First-principles data

compound & symmetry & case & method & remark & result \\
\hline
BaCu2P4 & Fddd & r2SCAN structure, axes a < b < c & r²SCAN + spin-orbit coupling + Boltzmann transport with a constant mean free path & not checked against measurements & transverse ordinary magnetoresistance Δρ/ρ$_{0}$ (three-axis mean, B × mean free path = 100 T·nm) 1.8 %; transverse ordinary magnetoresistance Δρ/ρ$_{0}$ (three-axis mean, B × mean free path = 1000 T·nm) 88 %; longitudinal orbital magnetoresistance Δρ/ρ at Bℓ = 100 T nm, averaged over three axes 0.24 %; longitudinal orbital magnetoresistance Δρ/ρ at Bℓ = 1000 T nm, averaged over three axes 5.8 % \\
V_O complex with 2 N replacing 2 neighboring O, near the a-HfO$_{2}$/a-In$_{2}$O$_{3}$ interface & - & 2.4 Å into the a-In$_{2}$O$_{3}$ from interface 1 & HISS & one site in one model; the glass itself may hold the carrier; the same calculation in HSE06 missed its lab check & ε(+3/+1) − E$_{VBM}$, a-In$_{2}$O$_{3}$ 2.19 eV \\
clean TiN(100) surface after uptake of 8.4 H atoms/nm² & - & reaction 1/2 H2(g) → H(surface), simulation cell with a 0.71 nm² cross-section parallel to the surface & r²SCAN+rVV10 & not checked against measurements; a rebuilt layer, which a real surface needn't reach & mean energy of reaction for building up this coverage from zero 0.02 eV; avg. reaction energy, initial coverage 5.6 nm⁻², final coverage as stated -0.18 eV \\
Cl atom elimination from WCl$_{4}$ upon gas-phase electron capture to leave the WCl$_{3}$⁻ anion & - & - & CCSD(T)//ωB97X-D3(BJ) & not checked against measurements & thermochemical threshold at 0 K 1.88 eV \\